Calculated properties

Crystal, Functional, Remark, Result
"Ta/Ir(111) (single adatom, B step, triangular microfacet)", transition-state theory on RPBE with r2SCAN+rVV10's prefactor, the same calculation in r2SCAN+rVV10 missed its lab check on barriers, adatom jump rate per path on the terrace at 25 °C 2100 s⁻¹; adatom jump rate per path on the terrace at 100 °C 140000 s⁻¹; adatom jump rate per path on the terrace at 250 °C 1.7e+07 s⁻¹; adatom jump rate per path on the terrace at 400 °C 2.4e+08 s⁻¹
lone Zn adatom at a step of Cu(100) whose edge runs along a close-packed row, transition-state theory on r2SCAN+rVV10, this method missed its lab check on barriers, adatom jump rate per path on the terrace at 25 °C 410000 s⁻¹; adatom jump rate per path on the terrace at 100 °C 1.1e+07 s⁻¹; adatom jump rate per path on the terrace at 250 °C 4.2e+08 s⁻¹; adatom jump rate per path on the terrace at 400 °C 3.2e+09 s⁻¹
lone Ag adatom at a step of Ta(110) whose edge runs along a close-packed row, transition-state theory on RPBE with PBEsol's prefactor, the same calculation in r2SCAN+rVV10 missed its lab check on barriers, adatom jump rate per path on the terrace at 25 °C 7.5e+07 s⁻¹; adatom jump rate per path on the terrace at 100 °C 5.2e+08 s⁻¹; adatom jump rate per path on the terrace at 250 °C 4.6e+09 s⁻¹; adatom jump rate per path on the terrace at 400 °C 1.6e+10 s⁻¹
lone Fe adatom at a step of Pt(100) whose edge runs along a close-packed row, transition-state theory on PBEsol with r2SCAN+rVV10's prefactor, the same calculation in r2SCAN+rVV10 missed its lab check on barriers, adatom jump rate per path on the terrace at 25 °C 9.9e-09 s⁻¹; adatom jump rate per path on the terrace at 100 °C 0.00014 s⁻¹; adatom jump rate per path on the terrace at 250 °C 8.0 s⁻¹; adatom jump rate per path on the terrace at 400 °C 3400 s⁻¹
"single Rh adatom at an Bi-substituted B-type step of Rh(111), with every second edge atom replaced by Bi", transition-state theory on RPBE with PBEsol's prefactor, the same calculation in r2SCAN+rVV10 missed its lab check on barriers; the added element's arrangement is assumed, adatom jump rate per path on the terrace at 25 °C 2.8e+09 s⁻¹
a single In adatom at a close-packed step of Ag(100), transition-state theory on RPBE with r2SCAN+rVV10's prefactor, the same calculation in r2SCAN+rVV10 missed its lab check on barriers, adatom jump rate per path on the terrace at 25 °C 2e+08 s⁻¹; adatom jump rate per path on the terrace at 100 °C 1.3e+09 s⁻¹; adatom jump rate per path on the terrace at 250 °C 1.1e+10 s⁻¹; adatom jump rate per path on the terrace at 400 °C 3.7e+10 s⁻¹
lone Al adatom at a step of Au(100) whose edge runs along a close-packed row, transition-state theory on r2SCAN+rVV10, this method missed its lab check on barriers, adatom jump rate per path on the terrace at 25 °C 0.00020 s⁻¹; adatom jump rate per path on the terrace at 100 °C 0.43 s⁻¹; adatom jump rate per path on the terrace at 250 °C 2700 s⁻¹; adatom jump rate per path on the terrace at 400 °C 350000 s⁻¹
a single Al adatom at a B step (with a triangular microfacet) of Zn(0001), transition-state theory on RPBE with r2SCAN+rVV10's prefactor, "the same calculation in r2SCAN+rVV10 missed its lab check on barriers; the adatom is metastable, as it's lower once it enters or rearranges the surface; probably depends on the cell's size; the prefactor is assumed, and may be tenfold off; only a scale, as the barrier is under 3 kT", adatom jump rate per path on the terrace at 250 °C 3.9e+11 s⁻¹; adatom jump rate per path on the terrace at 400 °C 6.6e+11 s⁻¹